Simulation summary

At the r2SCAN level, orthorhombic LuFeCo in Imma, No. 74 shows an energy of antiparallel relative to parallel spins with identical cell and atomic positions of 158.8 meV per magnetic atom, a shift in FM stabilisation energy relative to antiparallel order for each 1% of volume expansion of 1.30 meV per magnetic atom and a ratio of magnetic moment magnitudes, parallel to antiparallel spin order of 1.15.